[PBEsol+D3] Li4CSe6O (P31m), keeping the Li4CS6O lattice (remark: doubtful): density of electronic states g(E) within roughly 0.4 eV on either side of the Fermi level = 0.287 states/eV per atom
[PBEsol] Ga4As3P (P-43m), on the lattice of In4As3P (remark: doubtful: the pseudopotential, basis or grid may have caused an error; without LO-TO splitting): top zone-centre optical mode = 265 cm^-1
[PBEsol] InAlSb2 (I-42d), +2% biaxial strain in the (001) plane: (001) out-of-plane strain = -2.134 %
[PBE] CuMnSb (I-4m2), uniaxial [110] strain of -2%: average Poisson strain = 0.808 %
[vdW-DF] Sr2CuO4 (I4/mmm), uniaxial [001] strain of -1.5%: strain energy = 1.547 meV atom⁻¹, applied uniaxial stress (σ > 0 for tension) = -2.411 GPa
[SevenNet-0+D3(BJ) (machine-learned potential)] LiNaTa2O6 (R3) (remark: without LO-TO splitting): top zone-centre optical mode = 918 cm^-1
[PBE+U] RbIn2CoF10 (Pmma): cell length a = 8.046 Å, b-axis length = 7.740 Å, c lattice constant = 6.709 Å
[PBE] HfWO5 (Pmc21): mean atomic volume = 19.6 A^3/atom
[PBEsol] alpha-LiBi, at a pressure of 4 GPa (remark: without LO-TO splitting): top zone-centre optical mode = 313 cm^-1
[SCAN] CsCl-type MgPd (Pm-3m): density of electronic states g(E) within roughly 0.2 eV on either side of the Fermi level = 0.416 states/eV per atom
[BLYP+D3(BJ)] Sr6SnGeO2 (Imm2): formation energy from the elements = -1.87 eV/atom
[MACE-MPA-0 (machine-learned potential)] Sr2NbSnO6 (P4/mmm): C44 = 59.08 GPa
[PBE] CrFeNi2P2 (P-62m), ε_biax = -1.5% in the (0001) plane: (0001) out-of-plane strain = 1.391 %
[r²SCAN+SOC] bismuth chloride, 2D sheet, uniaxial strain ε_yy = -0.8%, y in-plane and ⊥ shortest lattice vector: valence band maximum below the vacuum level = 8.08 eV
[PET-MAD-S 1.6 (machine-learned potential)] LiYS2 (R-3m): mean atomic volume = 20.4 A^3/atom
[r²SCAN] bismuth(III) sulfide, 2D sheet, isotropic in-plane strain of -1% (remark: without LO-TO splitting): top zone-centre optical mode = 297 cm^-1